Simulation summary

PBEsol+D3 run on NaCuH2O2 [C2] (remark: doubtful: it includes the strain energy of another functional's geometry) finished: E_form = -1.0 eV atom⁻¹
PBE run on CSi11 [Cm, no. 8] finished: E_form = 0.1 eV atom⁻¹
SevenNet-l3i5 (machine-learned potential) run on Ge2InScTe5 [P-3m1, no. 164] (remark: doubtful: it includes the strain energy of another functional's geometry) finished: E_form = -0.4 eV atom⁻¹
PBEsol run on Ag3BrI2 [P-6m2, no. 187] (remark: doubtful: it includes the strain energy of another functional's geometry) finished: E_form = -0.3 eV atom⁻¹
PBE+D3(BJ) run on GeO4Sn [Cc, no. 9] (remark: doubtful: it includes the strain energy of another functional's geometry) finished: E_form = -1.4 eV atom⁻¹
PBE+rVV10L run on Li3TaO4 [I4/mmm] (remark: doubtful: it includes the strain energy of another functional's geometry) finished: E_form = -2.5 eV atom⁻¹
PBE run on AgCoSi2 [Pmn21, no. 31] finished: E_form = 0.0 eV atom⁻¹
PBE run on Pb3Si4C5Ge2 [Cm] (remark: doubtful: it includes the strain energy of another functional's geometry) finished: E_form = 0.5 eV atom⁻¹
PET-MAD-S 1.6 (machine-learned potential) run on BeHg2 [Amm2, no. 38] finished: E_form = 0.3 eV atom⁻¹
r2SCAN run on Co5IrMoW [Amm2, no. 38] finished: E_form = 0.0 eV atom⁻¹
PBE run on CoMnNiPt [Pmmm, no. 47] finished: E_form = -0.2 eV atom⁻¹
PBE run on PbSiTi2 [Pmn21, no. 31] finished: E_form = -0.1 eV atom⁻¹